DFT results

Task: estimate the r2SCAN ΔSCF on r2SCAN+rVV10 geometries result for a C atom (in C5H5Ru; bonded to H, 2 C and Ru; one of 5 alike) of the adsorbed product of the step O-H* + RuCp2 → O-Ru(C5H5)* + CpH on hydroxylated α-Al2O3(0001), with 15.3 bridging OH per nm² (coverage 0.73 per nm²) (remark: its lab check passed, but had no case like this; the product may have lower forms).
Answer: C 1s XPS binding energy referred to the vacuum level of the surface before adsorption and calibrated to a single measured peak 288.65 eV